Relaxed structures from a DFT study of In at the coincidence interface of Mo(110) with Ti-terminated TiN(111)

They can include metastable forms and reference structures, such as a clean host or a free molecule. Learned potentials proposed many of the starting structures, and made any amorphous part.

A periodic cell (InMo83N39Ti52), relaxed in r2SCAN with the first 40 atoms held:
175
Lattice="7.2762 2.5725 0 -1.819 12.8626 0 1.4082 1.3979 23.1221" pbc="T T T"
N 3.259 3.461 18.85
N 6.189 3.461 18.849
N 0.016 13.747 18.849
N 1.681 6.017 18.855
N 4.643 6.024 18.851
N 7.595 6.029 18.851
N 3.031 8.578 18.867
N 5.992 8.583 18.862
N 7.358 11.148 18.868
N 1.496 11.155 18.86
N 4.421 11.15 18.865
N 2.935 13.741 18.851
N 5.852 13.734 18.855
Ti 1.846 2.611 20.042
Ti 4.768 2.605 20.049
Ti 3.209 5.189 20.025
Ti 6.176 5.189 20.032
Ti 1.546 7.737 20.031
Ti 4.521 7.745 20.024
Ti 7.502 7.755 20.022
Ti 2.92 10.304 20.05
Ti 5.861 10.306 20.041
Ti -0.001 10.304 20.053
Ti 1.472 12.885 20.053
Ti 4.369 12.88 20.054
Ti 5.852 15.462 20.052
Mo 3.229 3.897 22.427
Mo 5.931 3.897 22.409
Mo 2.426 6.517 22.389
Mo 5.132 6.501 22.402
Mo 7.82 6.482 22.423
Mo 1.534 9.121 22.399
Mo 4.26 9.118 22.399
Mo 6.982 9.105 22.392
Mo 0.562 11.66 22.371
Mo 3.323 11.675 22.378
Mo 6.073 11.687 22.39
Mo -0.437 14.193 22.389
Mo 2.311 14.204 22.375
Mo 5.072 14.217 22.37
Mo 0.949 1.24 1.494
Mo 0.05 3.819 1.521
Mo 2.771 3.818 1.516
Mo 5.496 3.813 1.5
Mo 1.886 6.392 1.504
Mo 4.607 6.392 1.52
Mo 0.975 8.97 1.473
Mo 3.709 8.966 1.477
Mo 6.44 8.966 1.493
Mo 0.045 11.539 1.463
Mo 2.78 11.542 1.464
Mo 5.515 11.544 1.465
Mo 1.86 14.102 1.479
Mo 4.59 14.105 1.474
Mo 1.869 2.525 3.715
Mo 4.593 2.529 3.714
Mo 0.958 5.102 3.722
Mo 3.687 5.098 3.716
Mo 6.418 5.102 3.725
Mo 0.05 7.677 3.707
Mo 2.776 7.677 3.718
Mo 5.502 7.677 3.718
Mo -0.856 10.246 3.697
Mo 1.871 10.251 3.692
Mo 4.599 10.251 3.701
Mo 0.956 12.82 3.701
Mo 3.687 12.821 3.694
Mo 5.501 15.392 3.706
Mo 0.961 1.242 5.947
Mo 0.049 3.81 5.945
Mo 1.867 6.385 5.943
Mo 4.589 6.384 5.943
Mo 0.955 8.96 5.929
Mo 3.677 8.965 5.931
Mo 6.409 8.959 5.929
Mo 0.043 11.533 5.931
Mo 2.777 11.529 5.939
Mo 5.494 11.534 5.928
Mo 1.87 14.105 5.939
Mo 4.595 14.105 5.937
Mo 2.768 3.823 5.964
Mo 5.503 3.814 5.954
Mo 5.453 7.63 8.116
Mo 0.035 7.692 8.123
Mo -0.856 10.259 8.136
Mo 1.856 10.256 8.124
Mo 3.687 12.83 8.145
Mo 1.878 2.518 8.176
Mo 4.602 2.527 8.179
Mo 0.917 5.1 8.19
Mo 3.679 5.086 8.187
Mo 6.411 5.08 8.177
Mo 2.747 7.675 8.157
Mo 4.598 10.233 8.171
Mo 0.966 12.829 8.16
Mo 5.512 15.397 8.17
Mo 1.016 1.251 10.403
Mo 2.781 3.809 10.405
Mo 5.519 3.825 10.408
Mo 1.865 6.323 10.374
Mo 7.332 6.301 10.375
Mo 4.554 6.374 10.39
Mo 0.854 8.923 10.397
Mo 3.484 8.937 10.376
Mo 0.1 11.57 10.355
Mo 2.759 11.562 10.357
Mo 5.411 11.619 10.387
Mo 1.938 14.139 10.394
Mo 4.663 14.158 10.377
In 6.31 8.915 10.474
Ti 1.816 2.589 12.729
Ti 4.707 2.593 12.728
Ti 0.37 5.158 12.745
Ti 3.286 5.172 12.734
Ti 6.19 5.177 12.723
Ti 1.427 12.872 12.737
Ti 5.786 15.451 12.734
Ti 4.654 7.746 12.767
Ti 1.723 7.755 12.766
Ti 0.056 10.303 12.762
Ti 3.039 10.305 12.755
Ti 6.005 10.36 12.813
Ti 4.358 12.879 12.751
N 3.26 1.736 13.933
N 1.786 4.323 13.921
N 4.704 4.321 13.924
N 7.619 4.314 13.928
N 0.242 6.907 13.909
N 3.187 6.901 13.92
N 6.126 6.901 13.918
N 1.586 9.468 13.929
N 4.55 9.476 13.925
N 0.014 12.022 13.935
N 2.95 12.026 13.934
N 5.9 12.04 13.947
N 4.361 14.596 13.938
Ti 3.228 3.462 15.132
Ti 6.151 3.459 15.127
Ti 1.702 6.047 15.127
Ti 4.646 6.044 15.133
Ti 7.577 6.037 15.128
Ti 0.15 8.604 15.15
Ti 3.103 8.618 15.137
Ti 6.047 8.619 15.134
Ti 1.521 11.169 15.137
Ti 4.465 11.177 15.144
Ti -0.016 13.741 15.128
Ti 2.913 13.743 15.13
Ti 5.851 13.742 15.135
N 1.795 2.598 16.387
N 4.723 2.598 16.391
N 3.202 5.17 16.383
N 6.14 5.171 16.384
N 1.637 7.741 16.394
N 4.587 7.742 16.387
N 7.534 7.742 16.383
N 0.07 10.313 16.402
N 3.011 10.313 16.403
N 5.96 10.312 16.398
N 1.479 12.886 16.397
N 4.409 12.886 16.402
N 5.829 15.46 16.394
Ti 1.749 4.312 17.647
Ti 3.123 6.873 17.643
Ti 6.076 6.879 17.644
Ti 4.504 9.438 17.648
Ti 7.449 9.44 17.648
Ti 4.696 4.313 17.654
Ti 7.633 4.315 17.656
Ti 1.563 9.439 17.652
Ti 0.049 12.021 17.655
Ti 2.975 12.018 17.655
Ti 5.907 12.013 17.654
Ti 1.47 14.604 17.656
Ti 4.398 14.599 17.656

A periodic cell (InMo83N39Ti52), relaxed in r2SCAN with the first 40 atoms held:
175
Lattice="7.2762 2.5725 0 -1.819 12.8626 0 1.4082 1.3979 23.1221" pbc="T T T"
N 3.259 3.461 18.85
N 6.189 3.461 18.849
N 0.016 13.747 18.849
N 1.681 6.017 18.855
N 4.643 6.024 18.851
N 7.595 6.029 18.851
N 3.031 8.578 18.867
N 5.992 8.583 18.862
N 7.358 11.148 18.868
N 1.496 11.155 18.86
N 4.421 11.15 18.865
N 2.935 13.741 18.851
N 5.852 13.734 18.855
Ti 1.846 2.611 20.042
Ti 4.768 2.605 20.049
Ti 3.209 5.189 20.025
Ti 6.176 5.189 20.032
Ti 1.546 7.737 20.031
Ti 4.521 7.745 20.024
Ti 7.502 7.755 20.022
Ti 2.92 10.304 20.05
Ti 5.861 10.306 20.041
Ti -0.001 10.304 20.053
Ti 1.472 12.885 20.053
Ti 4.369 12.88 20.054
Ti 5.852 15.462 20.052
Mo 3.229 3.897 22.427
Mo 5.931 3.897 22.409
Mo 2.426 6.517 22.389
Mo 5.132 6.501 22.402
Mo 7.82 6.482 22.423
Mo 1.534 9.121 22.399
Mo 4.26 9.118 22.399
Mo 6.982 9.105 22.392
Mo 0.562 11.66 22.371
Mo 3.323 11.675 22.378
Mo 6.073 11.687 22.39
Mo -0.437 14.193 22.389
Mo 2.311 14.204 22.375
Mo 5.072 14.217 22.37
Mo 0.955 1.24 1.489
Mo 0.054 3.821 1.523
Mo 2.775 3.818 1.513
Mo 5.502 3.816 1.504
Mo 1.894 6.393 1.507
Mo 4.611 6.393 1.516
Mo 0.979 8.971 1.47
Mo 3.714 8.969 1.482
Mo 6.445 8.964 1.489
Mo 0.051 11.538 1.468
Mo 2.784 11.544 1.461
Mo 5.52 11.544 1.467
Mo 1.865 14.105 1.483
Mo 4.595 14.107 1.469
Mo 1.877 2.531 3.722
Mo 4.603 2.527 3.708
Mo 0.966 5.104 3.722
Mo 3.698 5.101 3.724
Mo 6.425 5.098 3.716
Mo 0.059 7.68 3.705
Mo 2.785 7.678 3.712
Mo 5.514 7.678 3.723
Mo -0.848 10.25 3.692
Mo 1.883 10.247 3.699
Mo 4.609 10.253 3.695
Mo 0.964 12.821 3.7
Mo 3.697 12.821 3.696
Mo 5.509 15.394 3.708
Mo 0.973 1.244 5.949
Mo 0.056 3.813 5.947
Mo 2.792 3.811 5.946
Mo 1.873 6.388 5.934
Mo 4.609 6.387 5.946
Mo 0.961 8.962 5.929
Mo 3.699 8.961 5.933
Mo 6.419 8.967 5.935
Mo 0.058 11.535 5.932
Mo 2.784 11.535 5.927
Mo 5.519 11.529 5.938
Mo 1.886 14.107 5.941
Mo 4.612 14.107 5.933
Mo 5.513 3.824 5.963
Mo 0.926 5.059 8.121
Mo 2.782 7.695 8.13
Mo -0.843 10.256 8.136
Mo 1.882 10.257 8.129
Mo 4.593 10.257 8.128
Mo 1.887 2.513 8.176
Mo 4.628 2.522 8.171
Mo 3.671 5.101 8.195
Mo 6.433 5.085 8.187
Mo 0.059 7.663 8.182
Mo 5.497 7.676 8.168
Mo 0.982 12.828 8.16
Mo 3.713 12.827 8.151
Mo 5.531 15.394 8.171
Mo 1.021 1.266 10.405
Mo 2.835 3.738 10.384
Mo 5.565 3.823 10.408
Mo 4.625 6.325 10.375
Mo 7.323 6.392 10.4
Mo 3.594 8.911 10.393
Mo 6.245 8.934 10.376
Mo 0.859 9.03 10.404
Mo 5.467 11.545 10.377
Mo 0.121 11.589 10.361
Mo 2.812 11.561 10.351
Mo 1.966 14.126 10.392
Mo 4.691 14.145 10.378
In 1.799 6.338 10.474
Ti 1.814 2.603 12.723
Ti 4.712 2.588 12.729
Ti 3.288 5.166 12.734
Ti 6.193 5.169 12.731
Ti 1.422 12.876 12.738
Ti 4.358 12.87 12.747
Ti 5.788 15.452 12.729
Ti 0.311 5.174 12.773
Ti 1.687 7.796 12.808
Ti 4.669 7.756 12.753
Ti 0.032 10.305 12.758
Ti 3.026 10.308 12.762
Ti 6.005 10.315 12.762
N 3.259 1.738 13.93
N 1.776 4.326 13.922
N 4.702 4.321 13.924
N 7.618 4.317 13.927
N 0.225 6.909 13.923
N 3.184 6.91 13.911
N 6.119 6.9 13.921
N 1.573 9.474 13.942
N 4.541 9.472 13.923
N 0.009 12.024 13.938
N 2.945 12.024 13.934
N 5.892 12.032 13.936
N 4.359 14.597 13.934
Ti 3.224 3.463 15.126
Ti 6.152 3.458 15.13
Ti 1.707 6.048 15.133
Ti 4.637 6.047 15.126
Ti 7.573 6.04 15.133
Ti 0.134 8.607 15.146
Ti 3.094 8.612 15.148
Ti 6.042 8.62 15.135
Ti 1.514 11.172 15.138
Ti 4.463 11.174 15.141
Ti -0.02 13.746 15.126
Ti 2.911 13.741 15.128
Ti 5.845 13.744 15.132
N 1.794 2.599 16.386
N 4.72 2.598 16.389
N 3.199 5.171 16.382
N 6.137 5.171 16.384
N 1.63 7.741 16.395
N 4.583 7.742 16.391
N 7.532 7.743 16.386
N 0.065 10.314 16.403
N 3.009 10.314 16.402
N 5.954 10.314 16.402
N 1.477 12.887 16.397
N 4.407 12.886 16.399
N 5.827 15.46 16.394
Ti 1.748 4.311 17.649
Ti 3.121 6.873 17.647
Ti 6.074 6.879 17.645
Ti 7.448 9.442 17.647
Ti 4.693 4.315 17.65
Ti 7.633 4.314 17.656
Ti 1.563 9.439 17.652
Ti 4.502 9.439 17.65
Ti 0.047 12.022 17.655
Ti 2.974 12.017 17.654
Ti 5.903 12.015 17.654
Ti 1.47 14.603 17.657
Ti 4.397 14.599 17.655

A periodic cell (InMo83N39Ti52), relaxed in r2SCAN with the first 40 atoms held:
175
Lattice="7.2762 2.5725 0 -1.819 12.8626 0 1.4082 1.3979 23.1221" pbc="T T T"
N 3.259 3.461 18.85
N 6.189 3.461 18.849
N 0.016 13.747 18.849
N 1.681 6.017 18.855
N 4.643 6.024 18.851
N 7.595 6.029 18.851
N 3.031 8.578 18.867
N 5.992 8.583 18.862
N 7.358 11.148 18.868
N 1.496 11.155 18.86
N 4.421 11.15 18.865
N 2.935 13.741 18.851
N 5.852 13.734 18.855
Ti 1.846 2.611 20.042
Ti 4.768 2.605 20.049
Ti 3.209 5.189 20.025
Ti 6.176 5.189 20.032
Ti 1.546 7.737 20.031
Ti 4.521 7.745 20.024
Ti 7.502 7.755 20.022
Ti 2.92 10.304 20.05
Ti 5.861 10.306 20.041
Ti -0.001 10.304 20.053
Ti 1.472 12.885 20.053
Ti 4.369 12.88 20.054
Ti 5.852 15.462 20.052
Mo 3.229 3.897 22.427
Mo 5.931 3.897 22.409
Mo 2.426 6.517 22.389
Mo 5.132 6.501 22.402
Mo 7.82 6.482 22.423
Mo 1.534 9.121 22.399
Mo 4.26 9.118 22.399
Mo 6.982 9.105 22.392
Mo 0.562 11.66 22.371
Mo 3.323 11.675 22.378
Mo 6.073 11.687 22.39
Mo -0.437 14.193 22.389
Mo 2.311 14.204 22.375
Mo 5.072 14.217 22.37
Mo 0.947 1.239 1.49
Mo 0.049 3.819 1.522
Mo 2.769 3.816 1.512
Mo 5.493 3.815 1.504
Mo 1.886 6.392 1.508
Mo 4.606 6.392 1.517
Mo 0.974 8.969 1.469
Mo 3.707 8.969 1.48
Mo 6.435 8.966 1.489
Mo 0.043 11.539 1.466
Mo 2.778 11.543 1.462
Mo 5.514 11.545 1.467
Mo 1.858 14.102 1.483
Mo 4.587 14.107 1.469
Mo 1.864 2.529 3.719
Mo 4.59 2.529 3.713
Mo 0.952 5.1 3.714
Mo 3.685 5.104 3.725
Mo 6.414 5.099 3.719
Mo 0.046 7.678 3.711
Mo 2.771 7.678 3.712
Mo 5.501 7.676 3.717
Mo 4.596 10.25 3.701
Mo -0.863 10.251 3.69
Mo 1.866 10.251 3.697
Mo 0.951 12.822 3.699
Mo 3.685 12.819 3.698
Mo 5.498 15.393 3.708
Mo 0.953 1.244 5.945
Mo 1.857 6.385 5.937
Mo 4.591 6.384 5.943
Mo 0.942 8.966 5.926
Mo 3.676 8.96 5.921
Mo 6.41 8.959 5.937
Mo 0.044 11.53 5.941
Mo 2.759 11.536 5.929
Mo 5.495 11.535 5.925
Mo 1.863 14.106 5.943
Mo 4.589 14.106 5.937
Mo 0.034 3.823 5.962
Mo 2.767 3.816 5.955
Mo 5.5 3.816 5.952
Mo 2.718 7.634 8.109
Mo 0.015 7.676 8.142
Mo -0.871 10.258 8.132
Mo 4.584 10.266 8.113
Mo 3.688 12.837 8.147
Mo 1.862 2.524 8.185
Mo 4.593 2.533 8.18
Mo 0.937 5.091 8.181
Mo 3.668 5.08 8.174
Mo 6.414 5.09 8.177
Mo 5.452 7.675 8.18
Mo 1.874 10.236 8.162
Mo 0.947 12.833 8.152
Mo 5.505 15.402 8.171
Mo 1 1.267 10.405
Mo 2.748 3.811 10.406
Mo 5.524 3.811 10.407
Mo 4.572 6.292 10.366
Mo 1.808 6.363 10.385
Mo 7.287 6.367 10.398
Mo 0.746 8.949 10.375
Mo 6.413 8.906 10.374
Mo 5.419 11.515 10.388
Mo 0.068 11.575 10.356
Mo 2.725 11.642 10.352
Mo 4.663 14.146 10.374
Mo 1.924 14.151 10.395
In 3.574 8.93 10.47
Ti 1.81 2.596 12.729
Ti 4.705 2.593 12.733
Ti 0.362 5.171 12.739
Ti 3.279 5.177 12.726
Ti 6.192 5.163 12.73
Ti 1.419 12.885 12.742
Ti 5.787 15.448 12.731
Ti 1.7 7.741 12.765
Ti 4.705 7.715 12.765
Ti 0.06 10.299 12.753
Ti 6.038 10.321 12.774
Ti 3.026 10.351 12.807
Ti 4.372 12.877 12.753
N 3.259 1.737 13.937
N 1.784 4.325 13.922
N 4.702 4.318 13.926
N 7.619 4.313 13.931
N 0.241 6.898 13.923
N 3.187 6.901 13.916
N 6.136 6.897 13.919
N 1.588 9.469 13.928
N 4.56 9.476 13.903
N 0.015 12.023 13.935
N 2.953 12.035 13.945
N 5.906 12.034 13.935
N 4.363 14.595 13.936
Ti 3.226 3.461 15.13
Ti 6.153 3.454 15.129
Ti 1.713 6.045 15.134
Ti 4.648 6.038 15.134
Ti 7.575 6.039 15.134
Ti 0.158 8.613 15.14
Ti 3.103 8.615 15.134
Ti 6.036 8.618 15.129
Ti 1.519 11.174 15.141
Ti 4.476 11.168 15.143
Ti -0.017 13.745 15.13
Ti 2.915 13.739 15.132
Ti 5.855 13.739 15.133
N 1.796 2.598 16.389
N 4.723 2.598 16.391
N 3.202 5.169 16.385
N 6.14 5.169 16.386
N 1.639 7.742 16.392
N 4.587 7.741 16.385
N 7.536 7.742 16.384
N 0.07 10.312 16.403
N 3.015 10.311 16.399
N 5.964 10.313 16.397
N 1.479 12.886 16.399
N 4.412 12.885 16.401
N 5.829 15.459 16.394
Ti 3.124 6.874 17.643
Ti 6.077 6.88 17.644
Ti 1.565 9.437 17.649
Ti 4.504 9.437 17.65
Ti 7.45 9.439 17.644
Ti 1.751 4.309 17.651
Ti 4.695 4.314 17.653
Ti 7.633 4.315 17.655
Ti 0.049 12.021 17.655
Ti 2.978 12.016 17.654
Ti 5.905 12.014 17.653
Ti 1.471 14.602 17.657
Ti 4.399 14.599 17.657

A periodic cell (InMo83N39Ti52), relaxed in r2SCAN with the first 40 atoms held:
175
Lattice="7.2762 2.5725 0 -1.819 12.8626 0 1.4082 1.3979 23.1221" pbc="T T T"
N 3.259 3.461 18.85
N 6.189 3.461 18.849
N 0.016 13.747 18.849
N 1.681 6.017 18.855
N 4.643 6.024 18.851
N 7.595 6.029 18.851
N 3.031 8.578 18.867
N 5.992 8.583 18.862
N 7.358 11.148 18.868
N 1.496 11.155 18.86
N 4.421 11.15 18.865
N 2.935 13.741 18.851
N 5.852 13.734 18.855
Ti 1.846 2.611 20.042
Ti 4.768 2.605 20.049
Ti 3.209 5.189 20.025
Ti 6.176 5.189 20.032
Ti 1.546 7.737 20.031
Ti 4.521 7.745 20.024
Ti 7.502 7.755 20.022
Ti 2.92 10.304 20.05
Ti 5.861 10.306 20.041
Ti -0.001 10.304 20.053
Ti 1.472 12.885 20.053
Ti 4.369 12.88 20.054
Ti 5.852 15.462 20.052
Mo 3.229 3.897 22.427
Mo 5.931 3.897 22.409
Mo 2.426 6.517 22.389
Mo 5.132 6.501 22.402
Mo 7.82 6.482 22.423
Mo 1.534 9.121 22.399
Mo 4.26 9.118 22.399
Mo 6.982 9.105 22.392
Mo 0.562 11.66 22.371
Mo 3.323 11.675 22.378
Mo 6.073 11.687 22.39
Mo -0.437 14.193 22.389
Mo 2.311 14.204 22.375
Mo 5.072 14.217 22.37
Mo 0.957 1.246 1.494
Mo 0.06 3.827 1.518
Mo 2.78 3.824 1.516
Mo 5.504 3.824 1.499
Mo 1.9 6.399 1.503
Mo 4.619 6.401 1.521
Mo 0.983 8.979 1.472
Mo 3.718 8.976 1.477
Mo 6.45 8.974 1.492
Mo 0.057 11.546 1.463
Mo 2.789 11.55 1.465
Mo 5.523 11.553 1.463
Mo 1.869 14.111 1.481
Mo 4.599 14.115 1.473
Mo 1.885 2.544 3.716
Mo 4.611 2.541 3.718
Mo 0.975 5.118 3.721
Mo 3.706 5.116 3.721
Mo 6.437 5.114 3.724
Mo 0.067 7.688 3.698
Mo 2.791 7.694 3.713
Mo 5.52 7.691 3.713
Mo -0.841 10.262 3.7
Mo 1.889 10.263 3.697
Mo 4.619 10.262 3.7
Mo 0.971 12.835 3.704
Mo 3.705 12.835 3.698
Mo 5.519 15.41 3.702
Mo 0.067 3.835 5.946
Mo 1.891 6.408 5.942
Mo 4.617 6.408 5.947
Mo 0.978 8.983 5.928
Mo 3.716 8.98 5.932
Mo 6.433 8.987 5.949
Mo 0.069 11.559 5.931
Mo 2.801 11.556 5.92
Mo 5.532 11.551 5.922
Mo 1.889 14.132 5.938
Mo 4.625 14.131 5.933
Mo 0.989 1.256 5.962
Mo 2.794 3.836 5.953
Mo 5.528 3.836 5.954
Mo 0.067 7.686 8.133
Mo 1.885 10.245 8.105
Mo -0.82 10.268 8.149
Mo 3.757 12.892 8.099
Mo 1.886 2.557 8.175
Mo 4.63 2.57 8.174
Mo 0.968 5.117 8.176
Mo 3.702 5.119 8.181
Mo 6.438 5.123 8.184
Mo 2.788 7.686 8.151
Mo 5.521 7.688 8.159
Mo 4.599 10.281 8.167
Mo 1.022 12.842 8.183
Mo 5.541 15.43 8.177
Mo 1.012 1.277 10.404
Mo 2.772 3.834 10.402
Mo 5.548 3.841 10.407
Mo 1.827 6.367 10.382
Mo 4.566 6.359 10.387
Mo 7.302 6.381 10.397
Mo 3.711 8.887 10.392
Mo 0.992 9.002 10.39
Mo 6.408 8.95 10.385
Mo 0.071 11.609 10.356
In 2.867 11.612 10.441
Mo 5.659 11.572 10.359
Mo 4.683 14.146 10.384
Mo 1.914 14.231 10.372
Ti 1.803 2.603 12.729
Ti 4.704 2.593 12.723
Ti 0.344 5.176 12.738
Ti 3.273 5.176 12.732
Ti 6.184 5.173 12.729
Ti 1.399 12.892 12.725
Ti 5.784 15.46 12.736
Ti 1.697 7.733 12.762
Ti 4.673 7.738 12.752
Ti 3.02 10.246 12.809
Ti 0.033 10.288 12.768
Ti 5.994 10.304 12.76
Ti 4.382 12.882 12.771
N 3.254 1.737 13.927
N 1.775 4.325 13.92
N 4.698 4.318 13.923
N 7.613 4.315 13.932
N 0.219 6.896 13.922
N 3.176 6.899 13.917
N 6.121 6.901 13.919
N 1.567 9.452 13.942
N 4.535 9.458 13.934
N 0.008 12.02 13.935
N 2.938 12.021 13.901
N 5.894 12.024 13.946
N 4.362 14.594 13.935
Ti 3.223 3.459 15.13
Ti 6.146 3.453 15.13
Ti 1.701 6.038 15.137
Ti 4.637 6.037 15.133
Ti 7.571 6.037 15.131
Ti 0.136 8.602 15.143
Ti 6.03 8.613 15.139
Ti 1.52 11.174 15.131
Ti 4.457 11.173 15.139
Ti -0.02 13.744 15.127
Ti 2.91 13.729 15.118
Ti 5.851 13.742 15.138
Ti 3.084 8.599 15.15
N 1.792 2.597 16.386
N 4.719 2.595 16.389
N 3.198 5.166 16.385
N 6.136 5.168 16.384
N 1.627 7.737 16.397
N 4.582 7.737 16.391
N 7.528 7.739 16.385
N 0.067 10.311 16.401
N 3.006 10.31 16.401
N 5.953 10.31 16.398
N 1.476 12.883 16.396
N 4.405 12.883 16.397
N 5.826 15.458 16.393
Ti 1.749 4.309 17.649
Ti 3.122 6.872 17.644
Ti 6.076 6.877 17.646
Ti 4.501 9.436 17.649
Ti 7.448 9.438 17.646
Ti 4.692 4.314 17.654
Ti 7.631 4.314 17.655
Ti 1.561 9.438 17.653
Ti 0.047 12.02 17.654
Ti 2.973 12.017 17.653
Ti 5.902 12.01 17.652
Ti 1.47 14.602 17.654
Ti 4.396 14.597 17.655

A periodic cell (InMo83N39Ti52), relaxed in r2SCAN with the first 40 atoms held:
175
Lattice="7.2762 2.5725 0 -1.819 12.8626 0 1.4082 1.3979 23.1221" pbc="T T T"
N 3.259 3.461 18.85
N 6.189 3.461 18.849
N 0.016 13.747 18.849
N 1.681 6.017 18.855
N 4.643 6.024 18.851
N 7.595 6.029 18.851
N 3.031 8.578 18.867
N 5.992 8.583 18.862
N 7.358 11.148 18.868
N 1.496 11.155 18.86
N 4.421 11.15 18.865
N 2.935 13.741 18.851
N 5.852 13.734 18.855
Ti 1.846 2.611 20.042
Ti 4.768 2.605 20.049
Ti 3.209 5.189 20.025
Ti 6.176 5.189 20.032
Ti 1.546 7.737 20.031
Ti 4.521 7.745 20.024
Ti 7.502 7.755 20.022
Ti 2.92 10.304 20.05
Ti 5.861 10.306 20.041
Ti -0.001 10.304 20.053
Ti 1.472 12.885 20.053
Ti 4.369 12.88 20.054
Ti 5.852 15.462 20.052
Mo 3.229 3.897 22.427
Mo 5.931 3.897 22.409
Mo 2.426 6.517 22.389
Mo 5.132 6.501 22.402
Mo 7.82 6.482 22.423
Mo 1.534 9.121 22.399
Mo 4.26 9.118 22.399
Mo 6.982 9.105 22.392
Mo 0.562 11.66 22.371
Mo 3.323 11.675 22.378
Mo 6.073 11.687 22.39
Mo -0.437 14.193 22.389
Mo 2.311 14.204 22.375
Mo 5.072 14.217 22.37
Mo 0.955 1.242 1.494
Mo 0.058 3.822 1.519
Mo 2.776 3.822 1.516
Mo 5.502 3.818 1.5
Mo 1.895 6.395 1.505
Mo 4.617 6.395 1.518
Mo 0.981 8.975 1.471
Mo 3.712 8.973 1.476
Mo 6.445 8.97 1.492
Mo 0.052 11.543 1.464
Mo 2.787 11.547 1.465
Mo 5.522 11.547 1.463
Mo 1.865 14.107 1.479
Mo 4.595 14.111 1.472
Mo 1.88 2.535 3.719
Mo 4.606 2.536 3.714
Mo 0.969 5.112 3.721
Mo 3.7 5.107 3.719
Mo 6.429 5.108 3.723
Mo 0.061 7.684 3.705
Mo 2.789 7.683 3.711
Mo 5.514 7.681 3.709
Mo -0.849 10.257 3.695
Mo 1.883 10.256 3.697
Mo 4.611 10.256 3.704
Mo 0.966 12.826 3.703
Mo 3.697 12.83 3.691
Mo 5.511 15.401 3.705
Mo 0.972 1.253 5.949
Mo 5.519 3.825 5.949
Mo 1.887 6.394 5.94
Mo 0.971 8.971 5.915
Mo 3.704 8.969 5.93
Mo 6.429 8.969 5.932
Mo 0.055 11.547 5.931
Mo 2.79 11.548 5.923
Mo 5.512 11.549 5.925
Mo 1.885 14.115 5.944
Mo 4.617 14.111 5.947
Mo 0.06 3.826 5.952
Mo 2.79 3.826 5.953
Mo 4.605 6.404 5.957
Mo 0.03 7.654 8.103
Mo 1.904 10.287 8.1
Mo 4.605 10.257 8.13
Mo 1.887 2.539 8.185
Mo 4.621 2.546 8.181
Mo 0.961 5.094 8.17
Mo 3.706 5.1 8.174
Mo 6.43 5.103 8.187
Mo 2.754 7.689 8.169
Mo 5.51 7.677 8.164
Mo -0.812 10.253 8.161
Mo 3.71 12.843 8.151
Mo 0.985 12.855 8.157
Mo 5.519 15.415 8.163
Mo 0.083 11.662 10.337
Mo 1.016 1.283 10.407
Mo 2.783 3.803 10.405
Mo 5.539 3.83 10.409
Mo 1.871 6.293 10.364
Mo 4.573 6.363 10.385
Mo 7.293 6.374 10.397
Mo 3.768 8.943 10.377
Mo 6.401 8.955 10.393
Mo 2.787 11.559 10.364
Mo 5.386 11.556 10.362
Mo 1.96 14.15 10.395
Mo 4.677 14.153 10.379
In 0.937 8.975 10.459
Ti 1.81 2.599 12.733
Ti 4.706 2.592 12.73
Ti 0.344 5.174 12.738
Ti 3.279 5.166 12.733
Ti 6.186 5.175 12.729
Ti 4.676 7.742 12.748
Ti 1.427 12.883 12.735
Ti 5.777 15.463 12.734
Ti 1.715 7.696 12.795
Ti 0.017 10.342 12.78
Ti 3.04 10.31 12.768
Ti 5.982 10.298 12.777
Ti 4.361 12.876 12.751
N 3.259 1.737 13.934
N 1.777 4.323 13.922
N 4.699 4.321 13.927
N 7.615 4.315 13.932
N 0.22 6.896 13.923
N 3.184 6.898 13.918
N 6.124 6.9 13.921
N 1.574 9.469 13.897
N 4.541 9.464 13.934
N 0.009 12.03 13.938
N 2.949 12.026 13.935
N 5.892 12.032 13.934
N 4.358 14.597 13.938
Ti 3.224 3.458 15.131
Ti 6.148 3.46 15.131
Ti 1.703 6.037 15.141
Ti 4.635 6.043 15.135
Ti 7.571 6.036 15.132
Ti 0.142 8.609 15.136
Ti 3.08 8.615 15.133
Ti 6.042 8.615 15.141
Ti 1.517 11.159 15.128
Ti 4.471 11.179 15.14
Ti -0.019 13.741 15.129
Ti 2.911 13.74 15.131
Ti 5.846 13.743 15.136
N 1.793 2.597 16.388
N 4.72 2.597 16.391
N 3.2 5.167 16.387
N 6.136 5.17 16.386
N 1.63 7.74 16.391
N 4.58 7.741 16.388
N 7.529 7.739 16.389
N 0.068 10.311 16.399
N 3.009 10.312 16.398
N 5.958 10.313 16.398
N 1.477 12.884 16.396
N 4.407 12.884 16.402
N 5.826 15.46 16.395
Ti 1.748 4.311 17.649
Ti 3.122 6.874 17.645
Ti 6.076 6.877 17.647
Ti 4.501 9.435 17.646
Ti 7.448 9.441 17.647
Ti 4.694 4.314 17.653
Ti 7.633 4.314 17.657
Ti 1.562 9.437 17.651
Ti 0.049 12.021 17.654
Ti 2.973 12.016 17.653
Ti 5.904 12.012 17.652
Ti 1.47 14.604 17.658
Ti 4.398 14.598 17.656
